Computed values

- hydroxylated α-cristobalite SiO2(101) (single silanols, 4.9 OH/nm²), band of the rock of CH3 bonded to N (mixed with the antisymmetric N-C stretch of CH3 bonded to N; the 4th highest in wavenumber of 4 such; one mode per cell) at the reacting site after the step O-H* + SiMe2(NMe2)2 → O-SiMe2(NMe2)* + HNMe2, lateral cell size 1.6 nm²: PBEsol (remark: not checked against measurements; the product may have lower forms; rough, from few k-points) IR intensity per cell summed over both in-plane directions 2.9 km/mol
- pristine Cu(100) slab, band of the Mo-O stretch of O bonded to Cu and Mo (one mode per cell) at the reacting site after the step MoO2Cl2 → MoO2Cl* + Cl*, lateral cell size 1.0 nm²: rev-vdW-DF2 (remark: not checked against measurements; the product may have lower forms) surface-normal component of the infrared intensity per cell 3.7 km/mol
- hydroxylated α-Al2O3(0001), with 15.3 bridging OH per nm², band of the antisymmetric Si-C stretch of CH3 bonded to Si (mixed with the Al-O stretch of OH bonded to two Al; rock of CH3 bonded to Si; 2 modes per cell) at the reacting site before the step O-SiMe3* + AlMe3 → O-AlMe2* + SiMe4 (earlier: SiMe3(NMe2) binds at O-H and loses NMe2 as HNMe2), 1.4 nm² cell: PBEsol (remark: not checked against measurements) surface-normal component of the infrared intensity per cell 32 km/mol
- Ge(100)-(2×1), with one H on each dimer atom, band of the antisymmetric deformation of CH3 bonded to N (mixed with the antisymmetric deformation of CH3 bonded to C; 2 modes per cell) at the reacting site after the step Ge-H* + Hf(NEtMe)4 → Ge-NEtMe* + HfH(NEtMe)3, 1.3 nm² cell: PBEsol (remark: not checked against measurements; the product may have lower forms) surface-normal component of the infrared intensity per cell 3.4 km/mol
- NH2/NH-terminated β-Si3N4(0001) (6.0 NH2 nm⁻², 6.0 NH nm⁻²), band of the bend of CH bonded to two C (the 7th highest in wavenumber of 9 such; one mode per cell) at the reacting site after the step N-H* + SiPh(OMe)3 → N-SiPh(OMe)2* + MeOH, lateral cell size 1.5 nm²: PBEsol (remark: not checked against measurements; the product may have lower forms) surface-normal component of the infrared intensity per cell 0.2 km/mol
- clean Si0.25Ge0.75(001)-2×1, band of the Si-P stretch of PH2 bonded to Si (mixed with the motion of the slab's own bonds; one mode per cell) at the reacting site after the step PH3(g) → PH2* + H* (at the two atoms of one dimer (bare Si and bare Si)), 2.5 nm² cell: PBEsol (remark: not checked against measurements; the product may have lower forms) surface-normal component of the infrared intensity per cell 2.7 km/mol
- pristine Ru(0001) slab, band of the umbrella of CH3 bonded to Ru and Si (2 modes per cell) at the reacting site after the step SiHMe3 → SiMe3* + H*, lateral cell size 1.0 nm²: PBEsol (remark: not checked against measurements; the product may have lower forms) surface-normal component of the infrared intensity per cell 5.7 km/mol
- bare Mo(110), band of the up-and-down vibration of H bonded to three Mo (mixed with the in-plane vibration of H bonded to three Mo; one mode per cell) at the reacting site after the step BH3 → BH2* + H*, 1.1 nm² cell: r2SCAN+rVV10 (remark: not checked against measurements; the product may have lower forms) surface-normal component of the infrared intensity per cell 0.8 km/mol
- otherwise H-terminated Si(110), band of the Ge-H stretch of GeH bonded to Ge and two Si (one mode per cell) at the reacting site after the step AsH3(g) → AsH2* + H* (at two bonded surface atoms (bare Ge and bare Ge)), lateral cell size 1.3 nm²: rev-vdW-DF2 (remark: not checked against measurements; the product may have lower forms) surface-normal component of the infrared intensity per cell 10 km/mol
- pristine Ir(111) slab, band of the bend of CH bonded to two C and Ru (mixed with the C-C stretch of CH bonded to two C and Ru; the highest in wavenumber of 5 such; one mode per cell) at the reacting site after the step Ru(EtCp)2 → C14H17Ru* + H* (Ru(EtCp)2 dissociates at a C-H bond of an ethyl's CH3), lateral cell size 1.0 nm²: rev-vdW-DF2 (remark: not checked against measurements; the product may have lower forms) surface-normal component of the infrared intensity per cell 0.0 km/mol
- a-InGaZnO4 with 6.9 surface OH sites per nm², band of the torsion of OH bonded to Ga (one mode per cell) at the reacting site after the step O-H* + AlMe3 → O-AlMe2* + CH4, lateral cell size 1.2 nm²: rev-vdW-DF2 (remark: not checked against measurements; one small patch, and a learned potential made the glass; the product may have lower forms) surface-normal component of the infrared intensity per cell 9.2 km/mol
- pristine Rh(111) slab, band of the antisymmetric deformation of CH3 bonded to N (the lower in wavenumber of 2 such; 2 modes per cell) at the reacting site after the step SiMe3(NMe2) → SiMe3* + NMe2*, lateral cell size 1.0 nm²: r2SCAN+rVV10 (remark: not checked against measurements; the product may have lower forms) surface-normal component of the infrared intensity per cell 0.6 km/mol
- Si0.5Ge0.5(100) in which the dimer Si carries OH and the dimer Ge carries H, alternating sides along the row, band of the bend of OH bonded to Si (mixed with the Si-O stretch of OH bonded to Si; motion of the slab's own bonds; 2 modes per cell) at the reacting site after the step O-H* + MoO2Cl2 → O-MoO2Cl* + HCl, lateral cell size 1.2 nm²: PBEsol (remark: not checked against measurements; one random arrangement of the alloy; the product may have lower forms; rough, from few k-points) IR intensity per cell summed over both in-plane directions 210 km/mol
- AlN(10-10), with one OH on each top Al and one H on each top N, band of the Hf-Cl stretch of Cl bonded to Hf (2 modes per cell) at the reacting site after the step O-H* + HfCl4 → O-HfCl3* + HCl, 0.9 nm² cell: PBEsol (remark: not checked against measurements; the product may have lower forms; less sure, as it couples to atoms that were held) surface-normal component of the infrared intensity per cell 30 km/mol
- OH-covered monoclinic HfO2(-111) (2.3 terminal OH nm⁻², 2.3 bridging OH nm⁻²), band of the bend of OH bonded to two Hf (the 3rd highest in wavenumber of 3 such; one mode per cell) at the reacting site before the step O-H* + HfCp2Cl2 → O-Hf(C5H5)2Cl* + HCl, lateral cell size 1.3 nm²: PBEsol (remark: not checked against measurements; other bonds also changed, which the equation doesn't show; less sure, as it couples to atoms that were held) surface-normal component of the infrared intensity per cell 41 km/mol